Calculated properties

With rVV10, we obtain for PdSe2 (palladium diselenide) in P6_3/mmc an E_f of -0.01 eV per atom.